First-principles data

compound & space group & system & functional & remark & result \\
\hline
Ru in place of Al at the coincident-lattice interface between the Al-terminated (001) face of θ-CuAl₂ and the Ta-terminated (0001) face of WC-type TaN & - & solute at its lowest-energy site, one per 1.08 nm², with TaN strained 0.1% and -3.7% to fit a 3:15 surface-cell match at 15° rotation & r2SCAN & an idealized interface, with no sites tried inside the TaN & shortest Ru-Al distance from the solute 2.48 Å; shortest Ru-Cu distance from the solute 2.59 Å; Bader charge of the Ru solute -2.48 e; Voronoi volume of the Ru solute 14.2 Å³ \\
reactant complex of the gas-phase ligand exchange Zr(N(CH3)2)4 + Zn(C2H5)2 → Zr(N(CH3)2)3(C2H5) + Zn(N(CH3)2)(C2H5) & - & singlet spin state & ωB97X-D3(BJ) & - & Zr-N distance (bond that the reaction breaks) 2.10 Å; Zr-N Mayer bond order (bond that the reaction breaks) 0.69; Zn-C distance (bond that the reaction breaks) 2.02 Å; Zn-C Mayer bond order (bond that the reaction breaks) 0.92; Zr-C distance (bond that the reaction forms) 3.12 Å; Zr-C Mayer bond order (bond that the reaction forms) 0.17 \\
hydrogen-terminated Ge(111) surface & - & neutral Se atom on Ge's site, A = 1.25 nm² per surface cell & r²SCAN+rVV10 & - & mean length of the Se atom's bonds to the host (in the top atomic layer) 2.66 Å; mean length of the Se atom's bonds to the host (in the fourth atomic layer) 2.61 Å; mean length of the Se atom's bonds to the host (in the eighth atomic layer) 2.61 Å; mean length of the Se atom's bonds to the host (in the top atomic layer, without that site's H) 2.52 Å \\
the reaction RuCl4* + H* → RuCl3* + HCl* on Ru/Si-terminated CsCl-type RuSi(110) precovered with 12.3 H per nm² & - & 0.97 nm² cell & harmonic transition-state theory on RPBE//rev-vdW-DF2 & the surface itself rearranges; the layer rearranges into a higher form than its reference, and a lower one may exist; may be too fast, as any rise to the separated fragments isn't counted & log10 of the forward rate constant in s⁻¹ (200 °C, per site at unit coverages) 13.0; log10 of the forward rate constant in s⁻¹ (300 °C, per site at unit coverages) 13.1; log10 of the forward rate constant in s⁻¹ (400 °C, per site at unit coverages) 13.1 \\
Al-doped antipolar orthorhombic Pbca ZrO₂ with 12.5% Al on the cation sites and 3.12% charge-compensating O vacancies on the O sites & - & polar-phase (001) in-plane lattice, ε_∥ = 0%, this phase in its lowest-energy epitaxial orientation, single quasirandom Zr₂₈Al₄O₆₂ supercell & r2SCAN & not checked against measurements & shortest edge of the pseudocubic cell 5.016 Å; middle edge of the pseudocubic cell 5.037 Å; longest edge of the pseudocubic cell 5.267 Å \\
pristine (1̄11) facet of m-HfO₂ & - & Mg atom (bonded to 3 C, and to 3 O of the surface) of intact adsorbed MgCp2, at a coverage of 0.76/nm² & HSE06 ΔSCF on r²SCAN+rVV10 geometries & not checked against measurements; partly dissociated, with a bond stretched by over 18% & core-level Mg 2p3/2 binding-energy shift (relative to Mg bonded to 10 C in gaseous MgCp2) -1.15 eV \\
tetragonal PbZr₀.₅Ti₀.₅O₃(001) film (space group P4mm) between two short-circuited SrO-terminated SrVO₃(001) electrodes & - & 17 cation monolayers, terminated by (Zr,Ti)O₂ planes, ordered alloy, strained cubic perovskite SrVO₃ fitted to the film, sharp single-domain model & RPBE on r²SCAN+rVV10 geometries & the same calculation in HSE06 missed its lab check; sensitive to spin; carriers spilled into the film in r2SCAN+rVV10, so barriers and fields reflect a pinned band edge, not the interface & electron barrier (interface that the polarization points away from) 1.41 eV; electron barrier (interface that the polarization points toward) -0.32 eV; hole barrier (interface that the polarization points away from) 1.12 eV; hole barrier (interface that the polarization points toward) 2.85 eV \\
surface step NH₃* + F* → NH₂* + HF* on the (100) face of rhodium & - & - & rev-vdW-DF2 & this method missed its lab check; a lower minimum lies just before the saddle & activation barrier from the separately adsorbed reactants 0.63 eV \\
2H-WSe2 & P63/mmc & Re on W's site, net spin 1 μB at charge 0 and 0 μB at charge -1 & r2SCAN & one charge would lose its carrier to a band; such values missed their lab check & relaxation energy (charge 0, from the geometry of charge -1) 0.14 eV; Huang Rhys factor (charge 0, from the geometry of charge -1) 11; effective phonon energy (charge 0, along the 0/-1 configuration coordinate) 13 meV; effective phonon energy (charge -1, along the 0/-1 configuration coordinate) 13 meV; emission width at 0 K (hole capture at charge -1) 0.11 eV \\
Ta substituting for Co at the coincidence interface of Si-terminated CoSi2(111) with two sheets of graphene & - & most stable site, one solute atom per 1.10 nm², matched at 3:7 surface cells, rotated by 10.9°, graphene strained by 0.1% and 0.1% & r²SCAN+rVV10 & an idealized interface, with no sites tried inside the graphene; a lower, rearranged form isn't counted & shortest Ta-Si distance from the solute 2.46 Å; shortest Ta-Co distance from the solute 3.22 Å; Bader charge of the Ta solute 0.89 e; Voronoi volume of the Ta solute 18.6 Å³ \\
Si(100)-(2×1), with one NH2 and one H on each dimer, and every NH2 on the same side of the row & - & surface Si atom (bonded to 2 Si, and to O and Ru of the adsorbate; 2.4 Å below the adsorbate-free surface's top heavy atom) beside reacted RuO4 (split into ORu (on Si) and 3 × O (on Si)), coverage 0.85 per nm² & r²SCAN+rVV10 & other products may be lower & shortest bond length Si-Si 2.34 Å; longest bond length Si-Si 2.53 Å; bond length Si-O (to the adsorbate) 1.71 Å; bond length Si-Ru (to the adsorbate) 2.45 Å \\
interstitial H near the interface of HfO2 on Ge(001) & - & 0.2 Å into the amorphous HfO2 from interface 1, the upper (001) face of Ge against HfO2, bonded to 1 O at charge +1, bonded to 1 O at charge -1 & HSE06 & one site in one model; one charge is only metastable; includes a wider rearrangement of the stack; the H stays a proton, with its electrons on the stack's own atoms; not converged with the cell's size; this method missed its lab check & transition level above valence band of amorphous HfO2 (+1/-1) 2.58 eV; transition level below conduction band of amorphous HfO2 (+1/-1) 2.98 eV \\
reactant complex of the gas-phase ligand exchange TaH3Cp2 + AlCl3 → TaH3CpCl + AlCpCl2 & - & singlet spin state & PW6B95-D3(BJ)//ωB97X-D3(BJ) & not checked against measurements & enthalpy at 298 K relative to the separated reactants -139.7 kJ/mol \\
AlN(101̄0) surface with one terminal Al-F bond per top-layer Al and one terminal N-H bond per top-layer N & - & etch step *Al + *NH + HF(g) + HF(g) → *Al-F + *NH-H + HF(g) (HF splitting its H-F bond over Al and NH, with a second HF as the proton's relay), simulation cell of 0.93 nm² & r²SCAN+rVV10 & the saddle covers only a later part of the step & Al-F distance at the transition state (a bond that the reaction forms) 1.80 Å; F-H distance at the transition state (a bond that the reaction forms) 1.11 Å; N-H distance at the transition state (a bond that the reaction forms) 1.29 Å; F-H distance at the transition state (a bond that the reaction breaks, shorter of two) 1.18 Å; F-H distance at the transition state (a bond that the reaction breaks, longer of two) 1.19 Å; lower bound on the transition state's imaginary frequency 864 cm-1 \\
otherwise H-passivated C(110) diamond surface & - & reaction NH3(g) → NH2* + H* (dissociative adsorption) at two bonded surface atoms (bare C and bare C), A = 1.07 nm² per surface cell & transition-state theory on r²SCAN+rVV10 & this method missed its lab check on barriers & log10 of the rate of crossing the barrier in s⁻¹ (from the gas at 1 Torr, per free site, 700 °C) -3.7; log10 of the rate of crossing the barrier in s⁻¹ (from the gas at 1 Torr, per free site, 900 °C) -2.7; log10 of the rate of crossing the barrier in s⁻¹ (from the gas at 1 Torr, per free site, 1100 °C) -2.0 \\
silylation channel of the gas-phase VCl₄ + Si₂Cl₆ reaction leading to V(SiCl₃)Cl₃ + SiCl₄ & - & - & ωB97M-V//ωB97X-D3(BJ) & - & Eckart tunneling factor at the highest transition state (100 °C) 1; Eckart tunneling factor at the highest transition state (200 °C) 1; Eckart tunneling factor at the highest transition state (300 °C) 1; Eckart tunneling factor at the highest transition state (400 °C) 1 \\
Cu (copper) & Fm3̄m & Cd diffusion via vacancies, Cu-site substitutional–vacancy pair, vacancy also on the Cu site & optB86b-vdW on r²SCAN geometries & the same calculation in r2SCAN missed its lab check on differences between solutes & activation energy of diffusion with equilibrium vacancies 1.64 eV; activation energy of diffusion at a fixed vacancy concentration 0.50 eV \\
amorphous SiO₂ with a free OH coverage of 1.4 per nm² & - & reaction Si* + 4 CF3COOH(g) → Si vacancy holding 4 H + Si(CF3COO)4(g) at a top Si atom (originally bonded to 4 O), surface area of 1.45 nm² per cell & ωB97M-V//r²SCAN+rVV10 & r2SCAN+rVV10 missed its lab check on which materials etch; a state may be metastable; another Si also takes a fifth neighbour, which the equation doesn't show; one patch of a glass that a learned potential made; the site is in a strained three-membered ring; the surface is metastable, as it has a lower form & overall reaction energy per atom removed -1.46 eV \\
Zn(C2H5)2 adsorbed on Ru(0001) precovered with 2.5 acac per nm² & - & 1.59 nm² cell, acac: acetylacetonate & optB88-vdW//rev-vdW-DF2 & the same calculation in rev-vdW-DF2 missed its lab check on clean surfaces; an adsorbed state may be short-lived; only a state on top of the layer, and a chemisorbed one may have been missed & adsorption energy (negative if bound) -0.79 eV \\
Cl/Ge(100) at a coverage of 12.5 nm⁻² (substrate initially bare with p(2×2) buckled dimers) & - & recoil ejection of GeCl2 from the surface, GeCl₂ group with 2 Ge–Ge bonds to the solid and its Ge at 1.46 Å below the outermost atom, launched as a whole along the outward normal, 1.28 nm² surface cell, T = 0 K & r2SCAN & - & mean length of its Ge-Ge bonds to the surface (before the kick) 2.51 Å; mean Ge-Cl bond length within the group (before the kick) 2.15 Å; total Bader charge of the group (before the kick) 0.03 e \\
deposition of solid W from gaseous WF₆ and SiH(CH₃)₃ by WF₆ + 6 SiH(CH₃)₃ → W + 6 SiF(CH₃)₃ + 3 H₂, with all other species gaseous & - & - & ωB97M-V with measured sublimation enthalpies & this method missed its lab check & reaction enthalpy at 298 K -6.99 eV \\
the second intermediate in the aqueous cleavage of the Si-Ge bond of Si(OH)3-Ge(SiH3)3 (a cluster model of SiGe) by HF & - & 3 further explicit waters, etchant at 1 mol/L, associative path; at this point: with the bond broken and a new group on the center & ωB97M-V/SMD//B3LYP-D4 & - & intrinsic atomic orbital charge on the central Si 2.00 e; intrinsic atomic orbital charge on the leaving Ge -0.63 e; Si-F Wiberg bond order (new bond) 0.62 \\
non-crystalline Ta₂O₅ carrying 4.7 OH per nm² of surface & - & C atom (in C6H16HfN2; bonded to 3 H and N; one of 2 alike) of the adsorbed product of the step O-H* + O-Hf(NEtMe)3* → (O)2Hf(NEtMe)2* + HNEtMe (earlier: Hf(NEtMe)4 binds at O-H and loses NEtMe as HNEtMe), at a coverage of 0.79/nm² & r²SCAN+rVV10 & one small patch, and a learned potential made the glass; the surface is metastable, as it has a lower form; the product may have lower forms & shortest bond length C-H 1.09 Å; longest bond length C-H 1.10 Å; bond length C-N 1.45 Å; height above the adsorbate-free surface's top heavy atom 2.4 Å \\
surface-hydroxylated anatase TiO₂(001) (4.7 OH_t/nm²) & - & O atom (bonded to C and Hf, and to Ti of the surface; one of 3 alike) of intact adsorbed Hf(OMe)4, at a coverage of 0.78/nm² & PBEsol ΔSCF on r²SCAN+rVV10 geometries & its lab check passed, but had no case like this; the real surface's full reconstruction is left out & core-level O 1s binding energy (from the vacuum level of the adsorbate-free surface, calibrated to one measured line) 537.26 eV; core-level O 1s binding-energy shift (relative to the substrate's own line) 1.57 eV \\